Calculated properties

Formula & Case & Functional & Remark & Result \\
\hline
amorphous oxide with a metal composition of In:Ga:Zn = 1:3:6 & O atom (neighbours Ga at 1.89 Å (which has 4 O), Ga at 1.91 Å (4 O), Zn at 2.06 Å (5 O), Zn at 2.11 Å (4 O)), pristine, quenched model 1, 1 eV broadening, energies calibrated against the measured ZnO peak & r2SCAN with half a core hole & not checked against measurements; a learned potential made the glass & oxygen K-shell absorption cross-section σ at the spectrum's only peak 1.55 Mb \\
β-Si3N4(0001) with 6.0 NH2 and 6.0 NH per nm² & band of the C-H stretch of CH3 bonded to N (mixed with the antisymmetric C-H stretch of CH3 bonded to N; the 2nd highest in wavenumber of 3 such; 3 modes per cell) at the reacting site after the step N-H* + Hf(NMe2)4 → N-Hf(NMe2)3* + HNMe2, 1.5 nm² cell & DFT (PBEsol) & the product may have lower forms & mean bond distance of the stretching bonds 1.114 Å \\
gaseous TeO2 & name: tellurium dioxide & ωB97M-V//ωB97X-D3(BJ) & - & weight of Te-centered 5p orbitals in the relaxed anion's excess-electron orbital 55 %; weight of O-centered 2p orbitals in the relaxed anion's excess-electron orbital 41 %; fraction of the excess-electron orbital not spanned by the occupied free-atom shells at the anion equilibrium geometry 4 %; RMS orbital radius of the additional electron in the relaxed negative ion 1.8 Å \\
the 180° domain wall on (10-10) in wurtzite Ga0.917In0.083N & the zigzag inversion boundary IDB*, one random arrangement of 216 sites & r2SCAN+rVV10 & - & average bond length of Ga in the domain interior 1.949 Å; average bond length of In in the domain interior 2.113 Å; average gallium bond length at the domain wall 1.943 Å; average indium bond length at the domain wall 2.115 Å \\
amorphous In-Ga-Zn oxide (In:Ga:Zn = 2:3:1) & O atom (bonded to 2 In and 1 Ga; 2.56 Å from the defect) at an O vacancy holding one H (charge +1; as H on metal; the missing O was bonded to 1 In and 2 Ga; nearest metals Ga at 2.0 Å, In at 2.0 Å, Ga at 2.4 Å, Ga at 3.5 Å and Zn at 3.5 Å) & DFT (r2SCAN) & not checked against measurements; a learned potential made the glass; without the cell's charged background, about 0.2 eV higher per unit of positive charge; with the core hole its sign may differ & initial-state ΔBE(O 1s) vs. the O mean in the defect-free film -0.47 eV; change in the atom's initial-state O 1s binding energy on introducing the defect 0.20 eV \\
gas-phase dissociative electron attachment e⁻ + In(allyl)Me → InMe⁻ + allyl & - & PBE0-D3(BJ)//ωB97X-D3(BJ) & not checked against measurements & 0 K thermochemical threshold energy 0.32 eV \\
indium arsenide (InAs) & hydrogen interstitial, defect charge of +1 & hybrid DFT (HSE06) & - & minimum hydrogen–arsenic separation r$_{min}$ 1.53 Å; minimum hydrogen–indium separation r$_{min}$ 2.13 Å; distance from H to each of its 2nd to 4th closest In neighbours 3.33 Å \\
polar orthorhombic Hf$_{0.5}$Zr$_{0.5}$O$_2$ whose cation sites are 12.5% La and 6.25% Ce, with 3.12% of the O sites vacant to compensate & mechanically free, single Hf$_{13}$Zr$_{13}$La$_4$Ce$_2$O$_{62}$ SQS, monodomain, long axis as 1, polarization as 3, sign of P taken from the fluorite reference & DFT (PBEsol) & not checked against measurements; the polar phase is strongly distorted & piezoelectric modulus d$_{33}$ -1.1 pm/V; piezoelectric modulus d$_{31}$ -0.3 pm/V; piezoelectric modulus d$_{32}$ -1.5 pm/V; piezoelectric modulus d$_{15}$ 2.5 pm/V; piezoelectric modulus d$_{24}$ 7.1 pm/V; effective d33,f of a film clamped by its substrate, along c -1.80 pm/V \\